{"formula": "Pca2_1 ZrO2 (111) slab in vacuum (8 cation layers)", "case": "polar axis along c, 4 O per surface replaced by 2 F each, per 46 Å² cell", "xc": "one-shot HSE06 on r²SCAN+rVV10 orbitals and geometries", "remark": "not checked against measurements", "energy of the parent bulk crystal relative to the bulk monoclinic (P21/c) phase [meV per cation]": 62.4, "shift in bulk-based ionization potential from the bare-slab value (averaged over both surfaces) [eV]": 1.39}
{"formula": "isolated slab with 5 metal-atom layers built from bulk P42/nmc HfO2 in the (101) orientation", "case": "indexing cell 3.6 Å × 3.6 Å × 5.2 Å, H2O uptake of 2 per 45 Å² per side", "xc": "r²SCAN+rVV10", "remark": "not checked against measurements", "energy of the parent bulk crystal relative to the bulk monoclinic (P21/c) phase [meV per cation]": 127.8}